Computed values

HSE06+SOC predicts that BiSbTe3 (R3m) has an undoped thermopower at 300 K with ∇T along a of -7 μV K⁻¹ and an undoped thermopower at 900 K with ∇T along a of -6 μV K⁻¹. r2SCAN+SOC predicts that Sr2CoRhIn4 (Amm2) has a magnetocrystalline anisotropy constant of 0.064 MJ/m³ and a MAE of 0.078 meV per magnetic atom. r2SCAN+rVV10 with HSE06 band edges gives a palladium silicide (10-10) (P-62m)/SrSi6N8(100) (Imm2) Schottky contact (remark: this method failed a lab check: a barrier's change between two metals on one substrate) an n-type Schottky barrier height of 2.06 eV and a p-type Schottky barrier height of 2.38 eV. DFT (r2SCAN) gives RbPtPb (C2/m) a daylight transmission at 10 nm thickness of 45 %. r2SCAN with HSE06 band edges predicts that Sb incorporated on the Sn sublattice in SrSnO3 (Cmcm) (at the chemical potential limit most favorable to the defect) (remark: further charges may be stable) has a defect formation energy with EF halfway between the VBM and CBM of -0.66 eV. DFT (r2SCAN) predicts that nickel disilicide deposited on InAlP2(001) has an interfacial energy γ of 0.68 J/m^2. r2SCAN+SOC predicts that Co2NiGe2 (Pmma) has a magnetocrystalline anisotropy constant of 0.21 MJ/m³ and a MAE of 0.081 meV per magnetic atom. DFT (r2SCAN) gives Nb6WIr (Amm2) a Vzz at the Ir nucleus of 4.01 ×10²¹ V/m², an electric field gradient asymmetry η at the iridium nucleus of 0.68, a magnitude of the Ir quadrupole coupling constant of 79.1 MHz and a highest nuclear quadrupole resonance frequency of iridium of 42.4 MHz. r2SCAN+rVV10 predicts that La2Pd2O5(111) (P42/m) on silica(100) (I-42d) has a work of separation W_sep of 1.48 J/m^2 and a potential step due to the interface dipole of -1.43 eV. r2SCAN+U gives BiMn3(BO3)4 (C2) a 1D u_rms(Bi) at 298 K of 0.078 Å, a 1D u_rms(Mn) at 298 K of 0.067 Å, a 1D u_rms(B) at 298 K of 0.073 Å and a 1D u_rms(O) at 298 K of 0.087 Å. DFT (r2SCAN) predicts that Co2NiInC (P4/mmm) (remark: With all its spins parallel, the crystal lies 31 meV per spin above this order in r2SCAN, which is far more than in the model. So its spins don't follow the model, and none of these values can be relied on) has an average spin moment per Co atom including induced moments of 0.75 Bohr magnetons. r2SCAN+SOC gives AsTeSe3 (P21/m) (remark: The undoped crystal's own electrons and holes change the coefficient by 10 μV/K or more up to 10²¹ per cm³ at 300 K, up to 10²¹ at 600 K and up to 10²¹ at 900 K, and the second set's often at heavier doping and lower temperature too. Those values hang on the overlap, and on giving electrons and holes the same relaxation time. r2SCAN can close a real gap. HSE06 gives these bands no gap) an intrinsic Seebeck coefficient at 300 K of 2 μV K⁻¹ and an intrinsic Seebeck coefficient at 600 K of 2 μV K⁻¹.